crystal & space group & system & functional & remark & result \\
\hline
Y7In2Se3 & C2/m & (001) in-plane biaxial strain of +3%, no out-of-plane cell relaxation & GGA-PBEsol & - & density of states within about 0.4 eV of the Fermi level 0.892 states/eV per atom; energy relative to the unstrained cell 18.02 meV/atom; mean in-plane stress, positive in tension 3.488 GPa \\
BaSb & P-6m2 & - & LDA & doubtful: the gap is so narrow that the bands may be crossed or inverted & calculated band gap 0.1 eV \\